We ran DFT-HSE06 on tetragonal Ti2Cu3 [#129] (+3.6% equibiaxial strain in (001)) and found that its computed electronic band gap is 0.00 eV.
When tetragonal Ti2WMn3 [#123] is calculated with vdW-DF-cx, the net magnetic moment μ is 0.09 Bohr magnetons per atom.
When triclinic C7H6ClNO2 [#2] (at p = 3 GPa) is calculated with HSE06+D3 (remark: doubtful), the electron band mass is 3.92 m_e.
We ran DFT-HSE06 on monoclinic CuOF [#12] (remark: doubtful: it includes the strain energy of another functional's geometry) and found that its formation energy per atom is -0.75 eV/atom.
When monoclinic Y2ScAlN4 [#12] (uniaxial strain ∥ [010]: -1%) is calculated with DFT-PBEsol, the E_strained − E_unstrained is 1.136 meV atom⁻¹ and the uniaxial stress (tension positive) is -3.003 GPa.
We ran BLYP on tetragonal Ag2NiGeSe4 [#82] (without spin polarization) and found that its electronic DOS in a window of about ±0.4 eV centered on the Fermi energy is 0.634 states/eV per atom.
We ran MACE-MPA-0 (machine-learned potential) on orthorhombic AgScInAl [#47] (uniaxial strain ∥ [010]: -1.5%) and found that its E_strained − E_unstrained is 0.942 meV atom⁻¹ and its uniaxial stress (tension positive) is -1.011 GPa.
We ran mBEEF on orthorhombic WAs [#62] and found that its volume per atom is 15.7 Å3/atom.
We ran DFT-r2SCAN on orthorhombic Hf3Co4Ge4 [#71] and found that its D_calc is 11.11 g/cm^3, its average nearest-neighbour interatomic distance is 2.459 Å, its lattice parameter along the a axis is 3.786 Å, its lattice parameter b is 6.566 Å, its c-axis length is 12.77 Å and its mean radius of the first coordination shell around the hafnium site is 2.787 Å.
When tetragonal Ca2MgPt4Ge3 [#115] is calculated with DFT-HSE06 (remark: doubtful: it includes the strain energy of another functional's geometry), the formation energy per atom is -0.90 eV/atom.
We ran TASK on GeBr4 [I-42m] (at 6 GPa) and found that its computed smallest direct gap is 3.682 eV.
We ran SevenNet-l3i5 (machine-learned potential) on monoclinic Ag4AlGa3Se8 [#5] and found that its arithmetic mean of the Voigt and Reuss shear moduli is 15.48 GPa, its Young's modulus E in the Hill approximation is 42.09 GPa, its isotropic Poisson ratio (VRH) is 0.359, its polycrystalline longitudinal sound velocity is 3.670 km s⁻¹, its transverse elastic wave velocity in the polycrystal is 1.719 km s⁻¹ and its ΘD (elastic) is 195.1 K.
When tetragonal LiNaSO4 [#82] is calculated with DFT-HSE06, the computed smallest direct gap is 7.527 eV.
We ran DFT-r2SCAN on Ti6NO [R-3] and found that its formation energy per atom is -1.31 eV/atom.
We ran DFT-r2SCAN on hexagonal Cu6Ga2BiSb [#187] and found that its volume per atom is 16.8 Å3/atom.
We ran DFT-r2SCAN on tetragonal MnCo2Fe9 [#123] (remark: doubtful: it relaxed to a cell whose proportions differ from the given one's by over 8%) and found that its volume per atom is 12.1 Å3/atom.